Simulation summary

| Compound | Space group | Case | Functional | Result |
|---|---|---|---|---|
| famatinite Cu3SbS4 | #121 | (100)-plane biaxial strain: +0.8% | WC | density of states within about 0.2 eV of the Fermi level 0.209 states/eV per atom |
| SiSTe | #166 | - | HSE06+D3(BJ) | density of states within about 0.2 eV of the Fermi level 0.252 states/eV per atom; shear modulus (Hill average) 14.22 GPa; Young's modulus (Hill average) 38.59 GPa; elastic constant C11 104.4 GPa; elastic constant C12 87.41 GPa; elastic constant C13 12.86 GPa |
| Sn2TaSe4Te2 | #12 | (001)-plane biaxial strain: -0.5% | r²SCAN+D3(BJ) | density of states within about 0.2 eV of the Fermi level 0.316 states/eV per atom |
| Ti2Ag | #139 | - | LDA | density of states within about 0.2 eV of the Fermi level 0.738 states/eV per atom; mean Fermi velocity 3.153 10⁵ m/s |
| ZrGeSb | #129 | +1% axial strain in the [001] direction | OFR2 | density of states within about 0.2 eV of the Fermi level 0.333 states/eV per atom; energy relative to the unstrained cell 1.038 meV/atom; uniaxial stress, positive in tension 1.851 GPa |
| Ta2HfMoP4 | #25 | - | HSE06 | density of states within about 0.2 eV of the Fermi level 0.152 states/eV per atom |
| LaAg2Zn | R-3m | - | rev-vdW-DF2 | density of states within about 0.2 eV of the Fermi level 0.709 states/eV per atom; mean Fermi velocity 4.696 10⁵ m/s |
| MgY3O | #221 | - | vdW-DF3-opt2 | density of states within about 0.2 eV of the Fermi level 0.658 states/eV per atom; shear modulus (Hill average) 49.65 GPa; Young's modulus (Hill average) 121.4 GPa; elastic constant C11 132.4 GPa; elastic constant C12 42.96 GPa; elastic constant C44 53.22 GPa |